Computed values

Calculations on Bi3 O9 Ru1 Ti2 [C2/m] with BEEF-vdW yield a mean density of states in a window of roughly ±0.4 eV centred on E$_{F}$ of 0.360 states/eV per atom.
With PET-OMat-S+D3(BJ) (machine-learned potential), we obtain for chalcopyrite ZnSiAs$_{2}$ (-2.4% (110) biaxial strain) an average volume per atom of 20.7 A^3/atom.